DFT results

compound & symmetry & case & functional & remark & result \\
\hline
monoclinic HfO$_{2}$ & - & Sn$_{\mathrm{Hf}}$ defect, in its lowest form at each charge & HSE06 & the supercell may bias an open shell's anisotropy; not checked against measurements & formation energy shift per percent of tensile biaxial (001) strain, q = +1, at E$_{F}$ = E$_{V}$ 14 meV/%; linear coefficient of E$_{f}$(ε) for uniaxial stress in the [100] direction, ε > 0 in tension, charge state +1, ε$_{F}$ at the VBM 4 meV/% \\
bixbyite In2O3 & Ia-3 & Sc on In's site, in its lowest form at each charge & DD-r2SCAN & the supercell may bias an open shell's anisotropy; not checked against measurements & (dE_f/dε_∥)_min over orientations, (001) biaxial strain, tension positive, q = +1, E$_{F}$ = E$_{VBM}$ -24 meV/%; maximum dE_f/dε over defect orientations for biaxial tensile strain in the (001) plane, q = +1, E$_{F}$ at the VBM 32 meV/%; strain sensitivity of the defect formation energy under [110] uniaxial tensile stress, signed minimum over orientations (q = +1, Fermi level at VBM) -12 meV/%; upper limit over orientations of the formation energy vs. tensile strain slope, uniaxial stress along [110], charge +1, Fermi energy at the valence band edge 20 meV/% \\
beta-Si3N4 & P63/m & C on N's site next to O on N's site, in its lowest form at each charge & r2SCAN & the pair may not be bound; the supercell may bias an open shell's anisotropy; not checked against measurements & formation energy shift per percent of tensile biaxial (001) strain, q = +1, at E$_{F}$ = E$_{V}$ -46 meV/%; strain sensitivity of the defect formation energy under [100] uniaxial tensile stress, signed minimum over orientations (q = +1, Fermi level at VBM) -29 meV/%; upper limit over orientations of the formation energy vs. tensile strain slope, uniaxial stress along [100], charge +1, Fermi energy at the valence band edge 6 meV/% \\
HfSiO$_{4}$ & I4$_{1}$/amd & B$_{\mathrm{Si}}$ defect, in its lowest form at each charge & HSE06 & the supercell may bias an open shell's anisotropy; not checked against measurements & rate of change of formation energy with (001) in-plane biaxial tensile strain at charge 0 45 meV/%; lowest slope of formation energy vs. tensile strain among defect orientations, uniaxial stress along [100], charge 0 -12 meV/%; rate of change of the formation energy with uniaxial-stress tensile strain along [100], q = 0, highest value over orientations 55 meV/% \\
sinoite (Si$_{2}$N$_{2}$O) & - & (O$_{\mathrm{N}}$ + Va$_{\mathrm{N}}$) complex, in its lowest form at each charge & HSE06 & the supercell may bias an open shell's anisotropy; not checked against measurements & formation energy shift per percent of tensile biaxial (001) strain, q = -1, at E$_{F}$ = E$_{V}$ -139 meV/%; linear coefficient of E$_{f}$(ε) for uniaxial stress in the [100] direction, ε > 0 in tension, charge state -1, ε$_{F}$ at the VBM 13 meV/% \\
baddeleyite (ZrO$_{2}$) & - & Ru$_{\mathrm{Zr}}$ defect, in its lowest form at each charge & r2SCAN & the supercell may bias an open shell's anisotropy; not checked against measurements & formation energy shift per percent of tensile biaxial (001) strain, q = -1, at E$_{F}$ = E$_{V}$ 28 meV/%; linear coefficient of E$_{f}$(ε) for uniaxial stress in the [100] direction, ε > 0 in tension, charge state -1, ε$_{F}$ at the VBM -46 meV/% \\
beta-Ga$_{2}$O$_{3}$ & - & W$_{\mathrm{Ga}}$ defect, in its lowest form at each charge & HSE06 & the supercell may bias an open shell's anisotropy; not checked against measurements & formation energy shift per percent of tensile biaxial (001) strain, q = +1, at E$_{F}$ = E$_{V}$ -97 meV/%; linear coefficient of E$_{f}$(ε) for uniaxial stress in the [100] direction, ε > 0 in tension, charge state +1, ε$_{F}$ at the VBM -6 meV/% \\
rock-salt MgO & - & Cr$_{\mathrm{Mg}}$ defect, in its lowest form at each charge & HSE06 & the supercell may bias an open shell's anisotropy; not checked against measurements & formation energy shift per percent of tensile biaxial (001) strain, q = +1, at E$_{F}$ = E$_{V}$ 14 meV/%; linear coefficient of E$_{f}$(ε) for uniaxial stress in the [110] direction, ε > 0 in tension, charge state +1, ε$_{F}$ at the VBM 7 meV/% \\
ZnGaInO$_{4}$ & P2/m & (Li$_{\mathrm{Zn}}$ + Va$_{\mathrm{In}}$) complex, with its cations ordered, in its lowest form at each charge & r2SCAN & the pair may not be bound; the supercell may bias an open shell's anisotropy; not checked against measurements & formation energy shift per percent of tensile biaxial (001) strain, q = -3, at E$_{F}$ = E$_{V}$ -70 meV/%; linear coefficient of E$_{f}$(ε) for uniaxial stress in the [100] direction, ε > 0 in tension, charge state -3, ε$_{F}$ at the VBM -4 meV/% \\
tetragonal GeO$_{2}$ & - & Mn$_{\mathrm{Ge}}$ defect, in its lowest form at each charge & r2SCAN & the supercell may bias an open shell's anisotropy; not checked against measurements & formation energy shift per percent of tensile biaxial (001) strain, q = -1, at E$_{F}$ = E$_{V}$ -148 meV/%; linear coefficient of E$_{f}$(ε) for uniaxial stress in the [100] direction, ε > 0 in tension, charge state -1, ε$_{F}$ at the VBM -39 meV/% \\
alpha-quartz SiO2 & P3221 & C on Si's site next to F on O's site, in its lowest form at each charge & HSE06 & the supercell may bias an open shell's anisotropy; not checked against measurements & rate of change of formation energy with (001) in-plane biaxial tensile strain at charge 0 -1 meV/%; lowest slope of formation energy vs. tensile strain among defect orientations, uniaxial stress along [100], charge 0 -22 meV/%; rate of change of the formation energy with uniaxial-stress tensile strain along [100], q = 0, highest value over orientations 23 meV/% \\
hexagonal La$_{2}$O$_{3}$ & - & Mn$_{\mathrm{La}}$ defect, in its lowest form at each charge & HSE06 & the supercell may bias an open shell's anisotropy; not checked against measurements & rate of change of formation energy with (001) in-plane biaxial tensile strain at charge 0 -12 meV/%; lowest slope of formation energy vs. tensile strain among defect orientations, uniaxial stress along [100], charge 0 -42 meV/%; rate of change of the formation energy with uniaxial-stress tensile strain along [100], q = 0, highest value over orientations 20 meV/% \\
ordered Hf$_{0.5}$Zr$_{0.5}$O$_{2}$ & Pc & (Al$_{\mathrm{Hf}}$ + Va$_{\mathrm{O}}$) complex, an ordered alloy, in its lowest form at each charge & r2SCAN & the supercell may bias an open shell's anisotropy; not checked against measurements & rate of change of formation energy with (001) in-plane biaxial tensile strain at charge 0 70 meV/%; ∂E$_{form}$/∂ε for [100] uniaxial loading with free lateral relaxation, tensile strain positive, charge 0 5 meV/% \\
rutile SnO$_{2}$ & P4$_{2}$/mnm & Mn$_{\mathrm{Sn}}$ defect, in its lowest form at each charge & HSE06 & the supercell may bias an open shell's anisotropy; not checked against measurements & formation energy shift per percent of tensile biaxial (001) strain, q = -1, at E$_{F}$ = E$_{V}$ 21 meV/%; linear coefficient of E$_{f}$(ε) for uniaxial stress in the [100] direction, ε > 0 in tension, charge state -1, ε$_{F}$ at the VBM 4 meV/% \\
α-Al$_{2}$O$_{3}$ & R$\bar{3}$c & (Si$_{\mathrm{Al}}$ + Va$_{\mathrm{Al}}$) complex, in its lowest form at each charge & DD-r2SCAN & the supercell may bias an open shell's anisotropy; not checked against measurements & rate of change of formation energy with (001) in-plane biaxial tensile strain at charge 0 82 meV/%; lowest slope of formation energy vs. tensile strain among defect orientations, uniaxial stress along [100], charge 0 13 meV/%; rate of change of the formation energy with uniaxial-stress tensile strain along [100], q = 0, highest value over orientations 42 meV/% \\